Computed values

r2SCAN meta-GGA run on amorphous oxide with a metal composition of In:Ga:Zn = 1:4:1, O atom (bonded to 2 Ga and 1 Zn; 2.60 Å from the defect) at an O vacancy holding one H (charge -1; as H on metal; the missing O was bonded to 1 In and 2 Ga; nearest metals Ga at 1.8 Å, Ga at 2.0 Å, In at 2.5 Å, Zn at 3.3 Å and Ga at 3.4 Å) (remark: not checked against measurements; a learned potential made the glass; it may ionize in a larger cell; metals trap two of the electrons, and in HSE06 such forms are almost never as stable as charge +1; without the cell's charged background, about 0.2 eV higher per unit of positive charge; with the core hole its sign may differ) finished: initial-state O 1s binding-energy shift (relative to its element's mean in the defect-free film) = 0.07 eV, initial-state O 1s binding-energy shift (relative to the same atom without the defect) = 0.09 eV
r2SCAN meta-GGA run on a-Ga-Zn-O (cation ratio Ga:Zn = 2:1), O atom (bonded to 3 Ga; 2.51 Å from the defect) at interstitial H (charge -1; as a hydroxyl; nearest metals Ga at 2.5 Å, Ga at 2.7 Å, Ga at 3.1 Å, Ga at 3.3 Å and Ga at 3.3 Å) (remark: not checked against measurements; a learned potential made the glass; metals trap two of the electrons; includes a lasting rearrangement of the glass; without the cell's charged background, about 0.2 eV higher per unit of positive charge; with the core hole its sign may differ) finished: initial-state O 1s binding-energy shift (relative to its element's mean in the defect-free film) = -0.07 eV, initial-state O 1s binding-energy shift (relative to the same atom without the defect) = 0.04 eV
r2SCAN meta-GGA run on a-Ga-Zn-O (cation ratio Ga:Zn = 1:1), O atom (bonded to 2 Ga and 2 Zn; 3.31 Å from the defect) at interstitial H (charge +1; as a hydroxyl; nearest metals Zn at 2.3 Å, Ga at 2.6 Å, Ga at 2.6 Å, Zn at 2.6 Å and Zn at 2.7 Å) (remark: not checked against measurements; a learned potential made the glass; without the cell's charged background, about 0.2 eV higher per unit of positive charge; with the core hole its sign may differ) finished: initial-state O 1s binding-energy shift (relative to its element's mean in the defect-free film) = 0.65 eV, initial-state O 1s binding-energy shift (relative to the same atom without the defect) = 0.14 eV
r2SCAN meta-GGA run on amorphous oxide with a metal composition of In:Ga:Zn = 1:3:2, O atom (bonded to 1 In, 1 Ga and 1 Zn; 2.96 Å from the defect) at an O vacancy (charge +2; the missing O was bonded to 2 Ga and 1 Zn; nearest metals Ga at 1.9 Å, Zn at 2.6 Å, Ga at 2.6 Å, Ga at 3.3 Å and Zn at 3.4 Å) (remark: not checked against measurements; a learned potential made the glass; without the cell's charged background, about 0.2 eV higher per unit of positive charge; with the core hole its sign may differ) finished: initial-state O 1s binding-energy shift (relative to its element's mean in the defect-free film) = -0.21 eV, initial-state O 1s binding-energy shift (relative to the same atom without the defect) = -0.31 eV
r2SCAN meta-GGA run on amorphous In-Ga oxide (In:Ga = 1:5), O atom (bonded to 1 In and 3 Ga; 2.39 Å from the defect) at an O vacancy (charge 0; the missing O was bonded to 1 In and 2 Ga; nearest metals In at 1.4 Å, Ga at 1.5 Å, Ga at 2.5 Å, In at 3.4 Å and Ga at 3.6 Å) (remark: not checked against measurements; a learned potential made the glass; with the core hole its sign may differ) finished: initial-state O 1s binding-energy shift (relative to its element's mean in the defect-free film) = 0.48 eV, initial-state O 1s binding-energy shift (relative to the same atom without the defect) = 0.25 eV
r2SCAN meta-GGA run on amorphous InGaZnO4 (cooled at 270 K/ps), O atom (bonded to 1 In, 1 Ga and 1 Zn; 3.95 Å from the defect) at an O vacancy (charge +2; the missing O was bonded to 1 In, 1 Ga and 1 Zn; nearest metals Zn at 1.9 Å, In at 2.2 Å, Zn at 2.5 Å, Ga at 3.1 Å and Zn at 3.4 Å) (remark: not checked against measurements; a learned potential made the glass; includes a lasting rearrangement of the glass; without the cell's charged background, about 0.2 eV higher per unit of positive charge; with the core hole its sign may differ) finished: initial-state O 1s binding-energy shift (relative to its element's mean in the defect-free film) = 0.31 eV, initial-state O 1s binding-energy shift (relative to the same atom without the defect) = -0.21 eV
r2SCAN meta-GGA run on a-In-Zn-O (cation ratio In:Zn = 1:3), O atom (neighbours Zn at 1.95 Å (which has 3 O), Zn at 1.98 Å (4 O), Zn at 2.10 Å (3 O), In at 2.22 Å (6 O), Zn at 2.41 Å (4 O); 2.23 Å from the defect) at an O vacancy with one H 3.7 Å away (charge -1; as H on metal; the missing O was bonded to 4 Zn; the metals nearest to the vacant site are Zn at 1.3 Å, Zn at 1.7 Å, Zn at 1.7 Å, Zn at 2.8 Å and In at 3.3 Å) (remark: not checked against measurements; a learned potential made the glass; it may ionize in a larger cell; metals trap two of the electrons, and in HSE06 such forms are almost never as stable as charge +1; includes a lasting rearrangement of the glass; without the cell's charged background, about 0.2 eV higher per unit of positive charge; with the core hole its sign may differ) finished: initial-state O 1s binding-energy shift (relative to its element's mean in the defect-free film) = -0.22 eV, initial-state O 1s binding-energy shift (relative to the same atom without the defect) = -0.45 eV